Computed values

Within DFT-r2SCAN, an O atom (neighbours Ga at 1.87 Å (which has 4 O), Zn at 2.02 Å (4 O), Zn at 2.05 Å (4 O), Ga at 2.13 Å (4 O); 2.53 Å from the defect) at an O vacancy holding two H (charge 0; as two H on metals; the missing O was bonded to 2 In, 1 Ga and 1 Zn; nearest metals Ga at 1.7 Å, Zn at 2.1 Å, In at 2.5 Å, In at 2.8 Å and Ga at 2.9 Å) in InGaZnO4 in a low-density amorphous state at 5.53 g/cm³ (remark: such values missed their lab check; a learned potential made the glass; the sign means little, as η is near 1) is found to have a NQCC C_Q for ¹⁷O of 2.76 MHz and a ηQ of 0.92.